First-principles data

Crystal	Symmetry	Case	Theory	Remark	Bulk elastic modulus [GPa]	experiment
Ce$_{2}$GaSb$_{4}$As	I4mm	-	PET-OMat-S (machine-learned potential)	-	61	-
SnSi$_{3}$CGe$_{3}$	Pmm2	-	GFN1-xTB (tight binding)	-	86	-
Cd$_{2}$AsI	R3m	-	PBE	-	15	-
LiSbTe$_{2}$	R-3m	-	PBEsol	-	35	-
ZrSiGeC	R3m	-	PET-OMAD-S (machine-learned potential)	-	110	-
Na$_{2}$LiInP$_{2}$	P-4m2	-	PET-OMAD-S (machine-learned potential)	-	39	-
FeGeSSe	Pmc2$_{1}$	-	MACE-MPA-0 (machine-learned potential)	not the ground state	39	-
TiSF$_{2}$	P4/mmm	fixed HfSF$_{2}$ cell	r2SCAN	-	45	-
simple cubic Se	-	-	r2SCAN	-	78	Se (hexagonal, P3121): bulk modulus 9.27 GPa (piston displacement)
InGa3As3Bi	Amm2	-	MACE-MPA-0 (machine-learned potential)	-	49	-
rock-salt NbC	Fm-3m	-	LDA	doubtful	334	bulk modulus 311 GPa (NaCl type)
Co$_{2}$As	P4/nmm	-	PET-OMat-S (machine-learned potential)	-	159	-
HfTi$_{2}$N$_{3}$	P-3m1	-	MACE-MPA-0 (machine-learned potential)	-	255	-
In$_{4}$PN$_{3}$	P-43m	-	GFN1-xTB (tight binding)	-	73	-
zinc-blende Si$_{0.5}$Ge$_{0.5}$	F-43m	-	PBE	-	75	-
RuAsSb	Pmn21	-	PET-OMat-S (machine-learned potential)	-	128	-